Calculated properties

Formula; Space group; Case; Theory; Result
NbFe₃Ni₁₂; P4/mmm, tetragonal; pair: Fe Nb; PET-OMATPES, in a cluster expansion on structures that the potential relaxed and DFT didn't; "order–disorder Tc (MLIP cluster expansion) 540 K; temperature of complete disorder from a cluster expansion fitted to a machine-learned potential 590 K; antisite fraction at 1000 K from an MLIP-based cluster expansion 75 %; ordering energy ΔE_ord (CE trained on ML potential energies) 10 meV/atom"
Zr2PS; R3m; -; r2SCAN; "ρ_calc 5.53 g/cm³; decomposition energy ΔEd (compound minus competing phases) 100 meV/atom; cohesive energy Ec 6.04 eV atom⁻¹; total density of states (TDOS) at EF 0.68 per eV per atom"
vanadium diselenide; P6₃/mmc, hexagonal; -; r2SCAN+rVV10; "interlayer slip barrier per unit area 1.96 meV Å⁻²; barrier height for layer gliding (at the higher-barrier gap where there are two) 1.96 meV Å⁻²"
CdInAsS; R3m, rhombohedral; -; r2SCAN; computed band gap Eg 0.51 eV
Sc2Ni2Pb; Cmmm; -; r2SCAN; "modulus of rigidity (G) 30 GPa; Young's modulus (Y) 80 GPa"
LaAu2In3; C2/m; (201) surface; r2SCAN; surface energy γ 0.86 J/m^2
Mg₂CdZnSe₄; Pmn2₁, orthorhombic; -; r2SCAN; computed band gap Eg 2.31 eV
InGeTe; R3̄m, rhombohedral; orbitals: Ge In Te; r2SCAN+rVV10; computed isolated monolayer bandgap 0.43 eV